Computed values

* Bi3PS2 (space group C2/c): r2SCAN+rVV10, for the best-conducting or the mean polarisation (remark: above a zero of ε1 at 1.82 eV that is too damped to count) energy of the lowest-lying plasmon mode for the most conducting or the mean polarization 17.51 eV
* CsLiZnS2 (space group No. 119): HSE06 calculated bandgap 3.7 eV
* K2NaGaAs2 (space group Ibam): r2SCANh, of the electrons alone, at long wavelengths n_max − n_min 0.411, refractive index 2.486
* AgZn2AlSe4 (space group No. 121): AMSET without the carriers' screening of phonons (r2SCAN's bands fitted to HSE06's, with spin-orbit coupling) fraction of electron scattering due to polar phonons in the pure crystal at 600 K 96 %, ratio of the maximum n-type power factor along the best axis to the worst-axis power factor at the same carrier concentration (AMSET, 600 K) 1.0, n-type PF_max at 600 K (AMSET, best axis) 4.5 μW/(cm K²), σ (AMSET, ne = 10¹⁹ cm⁻³, T = 600 K) 160 S/cm, AMSET-calculated mobility at 600 K for an electron concentration of 10¹⁹ cm⁻³ 100 cm²/(V s)